Simulation summary

When the reaction Ti(CH3)(Cp)* → Ti(CH3)* + (Cp)* on Al-terminated Al3Ti(110) is calculated with optB88-vdW//rev-vdW-DF2 (remark: the same calculation in rev-vdW-DF2 missed its lab check; the saddle has no imaginary mode on a rigid slab; a much lower path may exist; DFT didn't follow the whole path), the activation barrier from the adsorbed reactant is 1.77 eV.